First-principles data

[r²SCAN] luzonite Ga3AlAs4, gold replacing gallium, an ordered alloy: gold Bader net charge at a total defect charge of -1 = -0.26 e, gold Bader net charge at a total defect charge of -2 = -0.33 e
[PBEsol ΔSCF on r2SCAN+rVV10 geometries] clean (100) surface of TiN, Zr atom (in C9H17N2Zr; bonded to 2 N and 5 C, and to N of the surface) of the adsorbed product of the step ZrCp(NMe2)3 → Zr(C5H5)(NMe2)2* + NMe2*, coverage 0.86 per nm² (remark: not checked against measurements; the program warned about the relaxation's electronic state; the product may have lower forms; less sure for a transition metal in a compound): core-level Zr 3d5/2 binding-energy shift (relative to Zr bonded to 3 N and 5 C in gaseous ZrCp(NMe2)3, after adding the adsorbate-free surface's work function) = -2.41 eV
[LAK on r2SCAN geometries] amorphous In-Zn-O with In:Zn = 1:2, Zn atom (bonded to 5 O; 3.84 Å from the defect) at an O vacancy (charge 0; the missing O was bonded to 2 In and 2 Zn; nearest metals Zn at 1.7 Å, In at 2.1 Å, In at 2.1 Å, Zn at 2.7 Å and Zn at 3.3 Å) (remark: such values missed their lab check; a learned potential made the glass; it may ionize in a larger cell): QCC C_Q for Zn-67 = 25.9 MHz
[r²SCAN] Cu (space group Fm-3m, no. 225), Co_Cu-H_i pair, 108-site supercell, 1.63 Å apart, sharing 3 host neighbours, H beside 3 Cu: change in relaxation volume upon pair formation = 0.9 Å3, maximum host-atom displacement = 0.10 Å, net Bader charge of cobalt = 0.24 e, shortest cobalt-copper distance = 2.48 Å, off-center displacement of Co = 0.08 Å, net Bader charge of hydrogen = -0.29 e
[RPBE//rev-vdW-DF2] the reaction 5 TiCpCl3(g) + 24 SiH2Cl2(g) → Ti5Si3(s) + 5 CpH(g) + 21 SiHCl3(g) + 11 H2(g) (remark: this method missed its lab check, putting depositions too far uphill): E_elec(products) − E_elec(reactants) = 5.21 eV, Gibbs reaction energy at 200 °C, all gases at 1 bar each = 1.50 eV, Gibbs reaction energy at 300 °C, all gases at 1 bar each = 0.81 eV, Gibbs reaction energy at 400 °C, all gases at 1 bar each = 0.11 eV
[harmonic transition-state theory on optB88-vdW//rev-vdW-DF2] cyclo[CH2CH2CH2CHCH]* → cyclo[CH2CH2CHCHCH]* + H* step on ZrSi2(021) (Si termination, axes c < a < b) (remark: the same calculation in rev-vdW-DF2 missed its lab check on barriers): log10 kf(200 °C) in s⁻¹ = 2.8, log10 kf(300 °C) in s⁻¹ = 4.6, log10 kf(400 °C) in s⁻¹ = 6.0, log₁₀(k_−1/s⁻¹), reverse step, per site with θ = 1 for each reacting adsorbate, T = 300 °C = 3.4, reactive sticking coefficient at 300 °C (log10) = -2.6
[PW6B95-D3(BJ)//ωB97X-D3(BJ)] Co(tmeda)Cl2 + SiH2Cl2 → CoH(tmeda)Cl + SiHCl3 ligand-transfer reaction in the gas phase, tmeda: tetramethylethylenediamine (remark: not checked against measurements): heat of reaction ΔH at 298 K = 91.2 kJ mol⁻¹
[r2SCAN+rVV10 on r2SCAN geometries] amorphous SrTiO3 with one added Co atom, charge +2, mean over cells (remark: not checked against measurements; a learned potential made the glass): diffusion barrier for 10 Å of travel starting at the global-minimum site = 2.08 eV